Within LDA, the (110) surface of Rh3Ni in Pmmm (6.5 Å film) (remark: doubtful) is found to have a work function of 5.26 eV.
LiNbO3-type GeO3Zn in R3c, no. 161 was studied in MS-B86bl, where its theoretical widest gap near the Fermi level equals 2.020 eV and its theoretical gap between filled and empty levels equals 2.020 eV.
Within PBEsol+DMFT, B20 CoSi in P213 is found to have a largest lasting moment of a d shell in the paramagnet of 0.078 μB and a largest instantaneous moment of a d shell of 1.314 μB.
A (100)-cut slab of GaPt2Sc2 (about 8 Å thick, orientation given in the ordered crystal's axes, with aluminum in place of the outermost gallium) was studied in HSE12s+SOC, where its theoretical band gap equals 0.00 eV.
A Pb-for-Al substitution (PbAl) (14-fold site) in Al3Fe4Si in P4/mmm, no. 123 (1 out of 12) was studied in TM, where its density of states within about 0.4 eV of the Fermi level equals 0.906 states/eV per atom, its spin polarisation near the Fermi level equals -43.66 %, its net spin moment of the cell equals 5.657 μB and its largest spin moment on one atom equals 0.646 μB.
Within MACE-MPA-0+D3(BJ) (machine-learned potential), a Cd-for-Ga substitution (CdGa) (site 2 of 2) in ordered In0.5Ga0.5Se in Pmm2, no. 25 (1 out of 8) is found to have a substitution energy of 0.63 eV.
Within HISS, CuH2K(110) in C2/m, no. 12 (12.5 Å slab) is found to have an ionization potential of 4.07 eV.
A N-for-Ge substitution (NGe) in GeSi11 in R3, no. 146 (1 out of 4) was studied in PET-OMat-S (machine-learned potential), where its substitution energy equals 1.03 eV.
Within r²SCAN, BaIn4Zn(110) in Cmcm, no. 63 (9.0 Å slab) (remark: doubtful) is found to have a density of states within about 0.2 eV of the Fermi level of 0.368 states/eV per atom.
Within PBEsol, a Pb-for-In substitution (PbIn) (site 1 of 5) in ordered In0.625Ga0.375P in P1, no. 1 (1 out of 10) is found to have a substitution energy of 1.57 eV.
AsPtSb(110) in P2_1/c, no. 14 (8.8 Å slab) was studied in PET-OMAD-S (machine-learned potential), where its surface energy equals 1.21 J/m².
Cs2H2S4Th in P-1, no. 2 was studied in r²SCAN, where its hole mass (harmonic mean over directions) equals 1.090 m_e.
A neutral O interstitial in Ge2C in I41/amd (30-atom cell) was studied in LDA, where its density of states within about 0.4 eV of the Fermi level equals 0.132 states/eV per atom.
CuGa2InO4(11-20) in P-6m2, no. 187 (4.5 Å slab) was studied in PBEsol, where its mean distance to the nearest neighbour equals 1.892 Å, its distance between the film's outermost nuclei equals 3.179 Å and its shortest distance between two atoms equals 1.807 Å.
Within AM05, AlAsO4(100) in P2_1, no. 4 (13.3 Å slab) (remark: doubtful: it includes the strain energy of another functional's geometry) is found to have a surface energy of 1.72 J/m².
A neutral Mg-on-Co antisite in Mg2CoZn3 in R-3m (24-atom cell) was studied in r²SCAN, where its density of states within about 0.4 eV of the Fermi level equals 0.341 states/eV per atom, its spin polarisation near the Fermi level equals -36.09 %, its net spin moment of the cell equals 2.991 μB and its largest spin moment on one atom equals 1.175 μB.